Simulation summary

Formula	Symmetry	Case	Method	Remark	Result	experimental value
As2 Ba1 Cr2	I4/mmm	(101) surface plane, 7.6 Å slab	r2SCAN	not the ground state	average DOS within approximately ±0.2 eV of the Fermi level 0.431 states/eV per atom; spin polarisation near the Fermi level -8.53 %; maximum local spin moment 2.842 μ_B	-
B1 C1 V2	P4/mmm	(110) surface plane, 6.3 Å slab	PBE	-	average DOS within approximately ±0.2 eV of the Fermi level 0.284 states/eV per atom	-
Al2 Cu1 Mn1	P4/mmm	(110) surface plane, 7.9 Å slab	LDA	-	average DOS within approximately ±0.2 eV of the Fermi level 0.577 states/eV per atom; spin polarisation near the Fermi level -16.28 %; maximum local spin moment 3.277 μ_B	-
Al1 Mg1 Sc2	Fm3̄m	(110) surface plane, 7.3 Å slab	PBEsol	-	average DOS within approximately ±0.2 eV of the Fermi level 0.939 states/eV per atom	-
selenium	Pbam	(110) surface plane, 7.2 Å slab	r2SCAN+D4	doubtful	average DOS within approximately ±0.2 eV of the Fermi level 0.414 states/eV per atom	-
Co1 O1 S1	P3m1	-	LDA	-	average DOS within approximately ±0.2 eV of the Fermi level 0.960 states/eV per atom; ⟨vF⟩ 1.888 10⁵ m/s; spin polarisation near the Fermi level -30.13 %; maximum local spin moment 0.291 μ_B	-
Al4 Ni3	C2/m	(001) surface plane, 4.6 Å slab	WC	-	average DOS within approximately ±0.2 eV of the Fermi level 0.644 states/eV per atom	-
fcc Ir	Fm-3m	(001) surface, 7.7 Å film	optB86b-vdW	-	average DOS within approximately ±0.2 eV of the Fermi level 1.469 states/eV per atom	-
Fe2 O5 Sr3	Immm	(010) surface plane, 5.7 Å slab	PBEsol	-	average DOS within approximately ±0.2 eV of the Fermi level 0.452 states/eV per atom; spin polarisation near the Fermi level -46.72 %; maximum local spin moment 2.852 μ_B	-
L12 VPt₃	-	-	BLYP	-	average DOS within approximately ±0.2 eV of the Fermi level 1.083 states/eV per atom; spin polarisation near the Fermi level 70.70 %; maximum local spin moment 1.550 μ_B	VPt3 (phase not stated): ordered moment = 1 μB (for V, 1.7 K, atomically ordered)
Mo1 W3	Cmmm	-	PBE	-	average DOS within approximately ±0.2 eV of the Fermi level 0.495 states/eV per atom	-
Co2HfSi2	I4/mmm	(100) surface, 5.6 Å film	optB86b-vdW	-	average DOS within approximately ±0.2 eV of the Fermi level 1.085 states/eV per atom	-
Li4 Mg1	C2/m	(100) surface plane, 20.5 Å slab	PBEsol	-	average DOS within approximately ±0.2 eV of the Fermi level 0.539 states/eV per atom	-
Co2 Ni1 Si6	I4/mmm	(100) surface plane, 3.8 Å slab	r2SCAN	-	average DOS within approximately ±0.2 eV of the Fermi level 0.431 states/eV per atom	-
InBNSb	P3m1	-	PBEsol	-	average DOS within approximately ±0.2 eV of the Fermi level 0.132 states/eV per atom; polycrystalline shear modulus in the Voigt-Reuss-Hill approximation 45.19 GPa; isotropic Young's modulus in the Voigt–Reuss–Hill (VRH) scheme 117.2 GPa; elastic stiffness coefficient c11 171.3 GPa; elastic stiffness coefficient c12 71.29 GPa; elastic stiffness coefficient c13 38.37 GPa	-
C1 N3 Ti4	P4/mmm	(110) surface plane, 4.2 Å slab	PBEsol	-	average DOS within approximately ±0.2 eV of the Fermi level 0.477 states/eV per atom	-